Calculated properties

bare rutile TiO2(110), ordered monolayer of the phosphonic acid C6H6F9O3P (R-PO(OH)2 → RPO3H* + H*, R = 1H,1H,2H,2H-perfluorohexyl, H* on a surface anion), 2.09 × 10¹⁴ molecules/cm², 2 per cell by r²SCAN+rVV10 on rev-vdW-DF2 geometries (remark: not checked against measurements; sensitive to the slab's thickness) → reaction energy per molecule relative to the uncoated surface and gas-phase molecules (negative = favorable) -3.46 eV